First-principles data

Co_6 cluster on the clean IrO2(110) surface, most stable three-dimensional or standing geometry by r²SCAN+rVV10 (remark: may include a change of the surface itself; the thin slab distorts) -> min. d(Co–Co), intracluster 2.21 angstrom, min. distance to a surface oxygen atom 1.89 angstrom, Bader charge transfer from the cluster to the support (positive when the cluster loses electrons) 3.04 e, total Hirshfeld spin moment of the cluster 13.2 Bohr magnetons, binding energy of the cluster to the surface, relative to the free cluster in the same frozen geometry (positive if bound) 14.71 eV
SnSSe/GaSe (top/bottom) heterobilayer, AbbA CbA, SnSSe layer sequence S-Sn-Se from below, registry given bottom first, anions in caps, strained to a shared lattice constant a by r²SCAN+rVV10 (remark: not checked against measurements) -> E_rel (reference stacking: AbbA BaC) -2.07 meV per unit cell, interlayer spacing d (between the facing atomic planes) 3.117 angstrom, Δφ (electrostatic potential in vacuum, above minus below) 213.7 mV, wavenumber of the rigid-layer shear mode 16.0 cm-1, out-of-plane rigid-layer mode frequency 26.1 cm-1, net number of electrons transferred per unit area from the lower layer to the upper layer 2.89 ×10¹² cm⁻²
adlayer of TiCp on Si/Ti-terminated C54-TiSi2(131) (axes a < b < c), A = 1.84 nm² by RPBE//rev-vdW-DF2 (remark: not checked against measurements) -> mean reaction energy per adsorbate for forming the adlayer from Ti(s), CH4(g) and H2(g), at 3.8 nm⁻² 5.42 eV, mean reaction energy per adsorbate for forming the adlayer from Ti(s), CH4(g) and H2(g), at 4.3 nm⁻² 5.87 eV, mean reaction energy per adsorbate for forming the adlayer from Ti(s), CH4(g) and H2(g), at 5.4 nm⁻² 6.50 eV
H2PO4⁻-promoted Si–O bond hydrolysis of the SiO2 cluster model Si(OSiH3)3-OH in water, associative attack at 1 molar etchant, with 3 more water molecules included explicitly by ωB97M-V/C-PCM//B3LYP-D4 (remark: this method missed its lab check) -> G(TS4) − G(separated reactants) for Si-O cleavage at 25 °C 51.5 kJ/mol, ΔGPC relative to isolated reactants (T = 25 °C) 21.2 kJ/mol
layered hexagonal (held flat) Zn0.67Mg0.33O with uncompensated vacancies on 4.17% of the O sites, 0 GPa, Zn32Mg16O46 quasirandom supercell, single configuration by r²SCAN (remark: not checked against measurements) -> total energy difference with respect to the wurtzite phase 64.9 meV per formula unit
formation of GeH3(OH) and GeCl(OH)2(GeH3) from HCl and Ge(OH)2(GeH3)(OGeH3) in aqueous solution, un-ionized molecules at 1 M in pure water, without explicit solvation by LC-ωPBE-D3(BJ)/SMD//B3LYP-D4 (remark: checked against only a few measurements) -> ΔG_rxn at 25 °C -35.7 kJ/mol
indium gallium oxide (amorphous, 1 In per 1 Ga), In atom (neighbours O at 2.05, 2.10, 2.18, 2.25 and 2.30 Å; nearest metal Ga at 3.29 Å; 3.49 Å from the defect) at an O vacancy (charge +2; the missing O was bonded to 3 Ga; nearest metals Ga at 2.2 Å, Ga at 2.2 Å, Ga at 2.8 Å, Ga at 2.9 Å and Ga at 3.5 Å) by r²SCAN (remark: such values missed their lab check, which had only other elements; a learned potential made the glass) -> ¹¹⁵In nuclear quadrupole coupling constant (C_Q) 152 MHz, electric-field-gradient (EFG) asymmetry η 0.40
AlN(0001) with every top Al capped, three quarters by NH2 and one quarter by NH3, one impact of a neutral 25 eV Ar atom, perpendicular incidence, path missing H (0.5 Å above the top) by 0.88 Å and H (0.3 Å above the top) by 0.77 Å, slab temperature 0 K, depth origin at the host's highest atom, increasing downward by r²SCAN molecular dynamics (remark: one trajectory, not a mean) -> depth of the projectile at t = 1.2 fs -3.35 angstrom, depth of the projectile at t = 7.1 fs -2.70 angstrom, depth of the projectile at t = 13 fs -2.06 angstrom, depth of the projectile at t = 20.4 fs -1.39 angstrom, depth of the projectile at t = 35.5 fs -0.78 angstrom, depth of the projectile at t = 71.1 fs -0.93 angstrom
VN in P-6m2, Zn on V's site by PBEsol on r²SCAN geometries (remark: not checked against measurements; a structure wasn't relaxed in its final electronic state) -> solution energy of Zn relative to bulk Zn and bulk V 4.86 eV
rock-salt lead monoselenide in Fm-3m, As interstitial defect by HSE (remark: a lower state may be missing; a charge may not be stable; a further charge may be stable; this method missed its lab check) -> max. stable charge state q 3 e
*CH3CH2CH2 → *CH3CHCH2 + *H on the Al/Ru-terminated RuAl(110) facet by optB88-vdW//rev-vdW-DF2 (remark: the same calculation in rev-vdW-DF2 missed its lab check) -> forward barrier Ea,fwd, referenced to the adsorbed reactant 0.11 eV
Ta4N5 in I4/m, Bi in solid solution, rich limits from the elemental reference phases or the onset of spontaneous vacancy formation, neglecting secondary compound phases by RPBE on r²SCAN geometries (remark: not checked against measurements; this route is in doubt) -> equilibrium interstitial diffusion activation energy Q in the Ta-rich limit, measured from its lowest-energy site 5.54 eV, equilibrium interstitial diffusion activation energy Q in the N-rich limit, measured from its lowest-energy site 6.72 eV
Cl at a (11-23)[1-100] STGB in hcp Ru, substituted for Ru, areal solute concentration 3.63 atoms/nm² by r²SCAN + Landauer transport (remark: this method missed its lab check on pure metals' clean boundaries; the solute changed the boundary's structure; may not be converged) -> change in specific resistance relative to the clean grain boundary 0.151 fΩ m², area-specific resistance 0.800 fΩ m², electron reflection coefficient R (mean) 58.2 %, Landauer conductance per unit cross-sectional area 0.7275 ×10¹⁵ S/m²
zinc-blende GaAs in F-43m, Si on Ga's site next to a vacancy of As, in its lowest form at each charge by DD-r²SCAN (remark: the pair may not be bound) -> (0/2+) defect level above the top of the valence band 0.52 eV, pressure coefficient of ε(+2/0) − EV -64 meV/GPa, pressure coefficient of EC − ε(+2/0) 178 meV/GPa
GaN(0001), with three F for every four top Ga atoms, reaction Ga(Me2amd)2* + F* + H(Me2amd)(g) → Ga(Me2amd)3* + HF(g) (Me2amd = N,N'-dimethylacetamidinate) at a top Ga atom (originally bonded to 3 N and 3 F), 1.40 nm² cell by r²SCAN+rVV10 (remark: not checked against measurements; a state may be metastable; the polar slab has an unscreened field) -> ΔE_uptake of the ligand 0.23 eV
the reaction PH3* → PH2* + H* on Al/Cu-terminated θ-CuAl2(101) by optB88-vdW//rev-vdW-DF2 (remark: the same calculation in rev-vdW-DF2 missed its lab check) -> forward barrier Ea,fwd, referenced to the adsorbed reactant 0.77 eV, transition-state level on the energy profile, with the gas-phase reactant as zero 0.20 eV